Calculations on La₄Sr₂P₃O₂ (space group I4/mmm, No. 139) with r²SCAN+rVV10 yield an electric field gradient (EFG) Vzz at strontium nuclei of -11.0 ×10²¹ V/m², an EFG asymmetry (Sr) of 0.00, an absolute value of eQV_zz/h at the strontium nucleus of 81.2 MHz, a maximum strontium nuclear quadrupole resonance (NQR) frequency of 13.5 MHz, an electric field gradient (EFG) Vzz at lanthanum nuclei of -13.1 ×10²¹ V/m² and an EFG asymmetry (La) of 0.37.

With r²SCAN+rVV10, we obtain for CuFr₂O₂ (space group I4/mmm, No. 139) a VLT (10 nm film) of 97 %, a spectral width of the hyperbolic regime of 0.67 eV and an average interband contribution to Im(ε) in the 800–2500 nm range of 0.34.

With r2SCAN, we obtain for ZnRh₄Ca₂Sb₃ (space group P4̄m2, No. 115) a (ρλ)_max (worst transport axis) of 22.5 ×10⁻¹⁶ Ω m².

With r2SCAN, we obtain for Mo₂Ho₂C₃ (space group C2/m, No. 12) a volume-normalised absorption cross-section of a small spherical particle in water over 400–700 nm of 14 μm²/μm³ and a volume-normalised absorption cross-section of a small spherical particle in water over 700–1350 nm of 6.3 μm²/μm³.